First-principles data

compound & symmetry & system & theory & result & measured \\
\hline
LaNi3CuZn & P2/m & - & r2SCAN & atomic volume 15 Å3/atom & - \\
thortveitite-type cadmium pyroarsenate (110) & C2/m & - & r2SCAN & ionization energy 7.5 eV & - \\
Sr16Co7ScNb8O48 (100) & Fm-3m & spin polarization neglected & r2SCAN+U & surface energy σ 1.3 J/m^2 & - \\
LiNb7O12 & P21/c & - & HSE06 & calculated band-gap energy 0.6 eV & - \\
Y4C2I5 & C2/m & - & r2SCAN+rVV10 & atomic volume 28 Å3/atom & - \\
ordered In0.25Al0.75N (31-3) & Cm & - & r2SCAN & surface energy σ 2.0 J/m^2 & - \\
CeTh2B6C3 & R-3m & - & r2SCAN & net magnetic moment μ 0.0 μB per atom & - \\
Sr2NbO4 & I4/mmm & - & r2SCAN+rVV10 & E_f -3.1 eV atom⁻¹ & - \\
Y5Te7 & C2/m & - & r2SCAN & bulk modulus B_0 36 GPa & - \\
Na2ReO3 & P63/mcm & - & r2SCAN & E_f -1.8 eV atom⁻¹ & - \\
MnGa35N36 & Cm & - & r2SCAN & G 89 GPa; E 231 GPa & - \\
Th3Ni3Sn4 & I-43d & - & r2SCAN & G 35 GPa; E 93 GPa & - \\
BiSbTe2S & R3m & - & r2SCAN+rVV10 & energy cost of exfoliation per unit area (ΔE_exf) 19.1 meV Å⁻²; ionisation energy of a free-standing layer 5.406 eV; 2D magnetization M_2D of a freestanding layer 0 μB per nm²; calculated offset of the lowest direct gap above the band gap E_g in a free-standing single layer 0.27 eV; calculated band gap shift of the free-standing single layer relative to the bulk 0.59 eV & - \\
ordered Cs2Mg0.125Hg0.875IBr3 & Cm & - & HSEsol & atomic volume 43 Å3/atom & - \\
low-temperature trivanadium pentoxide & - & - & r2SCAN+U+rVV10 & bulk modulus B_0 215 GPa & bulk modulus 269 GPa (single crystal, isothermal, linear PV fit, diamond anvil cell XRD) \\
LiIn7Te4Se16 & I-4 & - & r2SCAN+rVV10 & E_f -0.5 eV atom⁻¹ & - \\